[DFT-HSE06] Ba5SrO6 in Cmmm, orthorhombic: computed band gap = 3.41 eV
[DFT-HSE06] Pt16Sn15S17 in R3, rhombohedral: computed band gap = 0.74 eV
[HSEsol] Ga4SiSe4 in I-4, tetragonal: computed band gap = 2.36 eV
[DFT-HSE06] AgGaSnSiP4 in Pc, monoclinic: computed band gap = 1.31 eV